Computed values

Crystal	System	Functional	Remark	Mean formation energy per adsorbate (0.7 per nm², against CH4(g) and H2(g)) [eV]	Mean formation energy per adsorbate (2.8 per nm², against CH4(g) and H2(g)) [eV]	Mean formation energy per adsorbate (4.3 per nm², against CH4(g) and H2(g)) [eV]
an adlayer of CHC on Al/Cu-terminated θ-CuAl2(101)	1.41 nm² cell	rev-vdW-DF2	not checked against measurements	3.43	3.25	3.23